DFT results

Q: What does HSE06 on r²SCAN geometries give for an O atom (bonded to 2 In and 1 Ga; 2.67 Å from the defect) at interstitial H (charge +1; as a hydroxyl; nearest metals In at 2.5 Å, In at 2.7 Å, Ga at 2.7 Å, In at 2.7 Å and In at 2.9 Å) in amorphous ternary oxide containing indium and gallium in a mole ratio of 2 to 1 (remark: such values missed their lab check; a learned potential made the glass)?
A: The nuclear quadrupole coupling constant C_Q of ¹⁷O is 5.53 MHz.

Q: What does HSE06 on r²SCAN geometries give for an O atom (of a hydroxyl; neighbours Zn at 2.06 Å (which has 4 O), In at 2.20 Å (6 O), In at 2.32 Å (6 O); H at 0.983 Å; 0.98 Å from the defect) at interstitial H (charge +1; as a hydroxyl; nearest metals Zn at 2.4 Å, Ga at 2.4 Å, In at 2.6 Å, In at 2.6 Å and In at 2.7 Å) in amorphous indium gallium zinc oxide with an atomic ratio of In:Ga:Zn = 1:2:1 (remark: such values missed their lab check; a learned potential made the glass)?
A: The nuclear quadrupole coupling constant C_Q of ¹⁷O is -4.91 MHz and the EFG asymmetry parameter η is 0.52.

Q: What does DFT-r2SCAN give for an O atom (bonded to 3 In and 1 Ga; 2.65 Å from the defect) at interstitial H (charge -1; as H on metal; nearest metals In at 1.8 Å, Ga at 2.3 Å, Ga at 2.5 Å, In at 3.0 Å and In at 3.1 Å) in amorphous ternary oxide containing indium and gallium in a mole ratio of 1 to 2 (remark: such values missed their lab check; a learned potential made the glass; usually not the lowest form at this charge; the sign means little, as η is near 1)?
A: The nuclear quadrupole coupling constant C_Q of ¹⁷O is -2.49 MHz and the EFG asymmetry parameter η is 0.96.

Task: estimate the DFT-r2SCAN result for an O atom (bonded to 2 In and 2 Zn; 3.50 Å from the defect) at an O vacancy (charge +2; the missing O was bonded to 1 In, 1 Ga and 2 Zn; nearest metals Zn at 1.9 Å, Ga at 2.0 Å, Zn at 2.4 Å, In at 2.5 Å and Ga at 3.2 Å) in amorphous InGaZnO4 (remark: such values missed their lab check; a learned potential made the glass).
Answer: nuclear quadrupole coupling constant C_Q of ¹⁷O 4.02 MHz and EFG asymmetry parameter η 0.09

Q: What does DFT-r2SCAN give for an O atom (bonded to 3 In and 1 Ga; 3.08 Å from the defect) at an O vacancy holding two H (charge +2; as one H on metal and a hydroxyl; the missing O was bonded to 1 In and 2 Ga; nearest metals Ga at 1.9 Å, In at 2.1 Å, Ga at 2.5 Å, In at 3.1 Å and Ga at 3.5 Å) in amorphous indium gallium zinc oxide with an atomic ratio of In:Ga:Zn = 2:3:1 (remark: such values missed their lab check; a learned potential made the glass; the sign means little, as η is near 1)?
A: The nuclear quadrupole coupling constant C_Q of ¹⁷O is -2.70 MHz and the EFG asymmetry parameter η is 1.

Task: estimate the DFT-r2SCAN result for an O atom (bonded to 2 In and 1 Zn; 3.33 Å from the defect) at interstitial H (charge -1; as a hydroxyl; nearest metals In at 2.5 Å, In at 2.5 Å, Zn at 2.9 Å, In at 2.9 Å and Zn at 3.0 Å) in amorphous indium gallium zinc oxide with an atomic ratio of In:Ga:Zn = 2:1:3 (remark: such values missed their lab check; a learned potential made the glass; metals trap two of the electrons, and in HSE06 such forms are almost never as stable as charge +1; includes a lasting rearrangement of the glass).
Answer: nuclear quadrupole coupling constant C_Q of ¹⁷O 4.32 MHz and EFG asymmetry parameter η 0.63

Q: What does HSE06 on r²SCAN geometries give for an O atom (bonded to 2 In and 1 Zn; 3.50 Å from the defect) at an O vacancy (charge +2; the missing O was bonded to 2 In, 1 Ga and 1 Zn; nearest metals Zn at 2.3 Å, In at 2.5 Å, In at 2.7 Å, Ga at 2.9 Å and In at 3.1 Å) in amorphous indium gallium zinc oxide with an atomic ratio of In:Ga:Zn = 3:1:1 (remark: such values missed their lab check; a learned potential made the glass; the sign means little, as η is near 1)?
A: The nuclear quadrupole coupling constant C_Q of ¹⁷O is 3.79 MHz.

Task: estimate the LAK on r²SCAN geometries result for an O atom (bonded to 3 Ga; 3.14 Å from the defect) at an O vacancy (charge +2; the missing O was bonded to 2 Ga and 1 Zn; nearest metals Ga at 2.0 Å, Ga at 2.3 Å, Zn at 2.5 Å, Ga at 3.1 Å and Ga at 3.4 Å) in amorphous ternary oxide containing gallium and zinc in a mole ratio of 2 to 1 (remark: such values missed their lab check; a learned potential made the glass; includes a lasting rearrangement of the glass).
Answer: nuclear quadrupole coupling constant C_Q of ¹⁷O 5.58 MHz

Task: estimate the LAK on r²SCAN geometries result for an O atom (bonded to 3 In; 3.17 Å from the defect) at an O vacancy holding two H (charge 0; as two H on metals; the missing O was bonded to 4 In; nearest metals In at 2.1 Å, In at 2.2 Å, In at 2.4 Å, In at 2.9 Å and In at 3.9 Å) in In<sub>2</sub>O<sub>3</sub> in the amorphous phase (remark: such values missed their lab check; a learned potential made the glass).
Answer: nuclear quadrupole coupling constant C_Q of ¹⁷O 5.15 MHz

Task: estimate the HSE06 on r²SCAN geometries result for an O atom (bonded to 3 Ga at 1.85 to 1.93 Å) (the lower in coupling of 2 such) in Ga<sub>2</sub>O<sub>3</sub> in the amorphous phase (defect-free, quenched sample 6) (remark: such values missed their lab check; a learned potential made the glass).
Answer: nuclear quadrupole coupling constant C_Q of ¹⁷O 4.71 MHz

Q: What does LAK on r²SCAN geometries give for an O atom (bonded to 2 In and 1 Zn; 2.96 Å from the defect) at an O vacancy (charge +2; the missing O was bonded to 3 In and 1 Zn; nearest metals Zn at 2.0 Å, In at 2.2 Å, In at 2.6 Å, Zn at 2.8 Å and In at 3.2 Å) in amorphous indium gallium zinc oxide with an atomic ratio of In:Ga:Zn = 2:1:2 (remark: such values missed their lab check; a learned potential made the glass)?
A: The nuclear quadrupole coupling constant C_Q of ¹⁷O is 3.50 MHz.

Q: What does LAK on r²SCAN geometries give for an O atom (bonded to 2 Ga and 1 Zn; to 3 Ga and 1 Zn without the defect; 1.68 Å from the defect) at interstitial H (charge -1; as a hydroxyl; nearest metals Zn at 2.5 Å, Ga at 2.5 Å, Zn at 2.6 Å, Ga at 2.7 Å and Zn at 2.8 Å) in amorphous ternary oxide containing gallium and zinc in a mole ratio of 1 to 2 (remark: such values missed their lab check; a learned potential made the glass; it may ionize in a larger cell; metals trap two of the electrons, and in HSE06 such forms are almost never as stable as charge +1)?
A: The nuclear quadrupole coupling constant C_Q of ¹⁷O is -2.97 MHz.

Task: estimate the LAK on r²SCAN geometries result for an O atom (bonded to 3 In and 1 Zn; 3.43 Å from the defect) at an O vacancy holding two H (charge +2; as one H on metal and a hydroxyl; the missing O was bonded to 3 In and 1 Zn; nearest metals In at 2.1 Å, In at 2.1 Å, In at 2.6 Å, Zn at 2.9 Å and In at 3.2 Å) in amorphous In-Zn oxide (In:Zn = 2:1) (remark: such values missed their lab check; a learned potential made the glass).
Answer: nuclear quadrupole coupling constant C_Q of ¹⁷O 2.74 MHz

Task: estimate the DFT-r2SCAN result for an O atom (bonded to 1 Ga and 3 Zn at 1.86 to 2.10 Å) in amorphous ternary oxide containing gallium and zinc in a mole ratio of 1 to 5 (defect-free, quenched sample 6) (remark: such values missed their lab check; a learned potential made the glass; the sign means little, as η is near 1).
Answer: nuclear quadrupole coupling constant C_Q of ¹⁷O -2.83 MHz and EFG asymmetry parameter η 1

Q: What does LAK on r²SCAN geometries give for an O atom (bonded to 1 In and 2 Zn; 3.44 Å from the defect) at an O vacancy with one H 3.1 Å away (charge -1; as H on metal; the missing O was bonded to 1 Ga and 2 Zn; the metals nearest to the vacant site are Zn at 1.6 Å, Ga at 1.6 Å, Zn at 2.2 Å, Zn at 2.6 Å and In at 3.3 Å) in amorphous In-Ga-Zn oxide (In:Ga:Zn = 2:1:1) (remark: such values missed their lab check; a learned potential made the glass; the structure isn't a minimum in HSE06; it may ionize in a larger cell; metals trap two of the electrons, and in HSE06 such forms are almost never as stable as charge +1)?
A: The nuclear quadrupole coupling constant C_Q of ¹⁷O is 4.37 MHz.

Task: estimate the DFT-r2SCAN result for an O atom (bonded to 1 In and 3 Zn; 3.51 Å from the defect) at interstitial H (charge -1; as a hydroxyl; nearest metals Zn at 2.5 Å, Zn at 2.6 Å, Zn at 2.6 Å, Zn at 2.7 Å and In at 2.7 Å) in amorphous ternary oxide containing indium and zinc in a mole ratio of 1 to 5 (remark: such values missed their lab check; a learned potential made the glass; it may ionize in a larger cell; metals trap two of the electrons, and in HSE06 such forms are almost never as stable as charge +1; includes a lasting rearrangement of the glass).
Answer: nuclear quadrupole coupling constant C_Q of ¹⁷O 1.81 MHz and EFG asymmetry parameter η 0.76